First-principles data

PBEsol+DMFT gives Fe-site In (InFe) in edgarite (Nb3FeS6) (site fraction 1/4) (remark: doubtful: the result may owe much to the strain of another method's geometry) a long-time d-shell moment in the paramagnet (maximum over sites) of 1.171 μ_B and a largest unscreened (instantaneous) d-shell local moment of 1.879 μ_B. PBEsol gives a freestanding sheet of Zr3TaSe8 an electronic density of states near the Fermi level (within about 0.4 eV) of 0.305 states/eV per atom.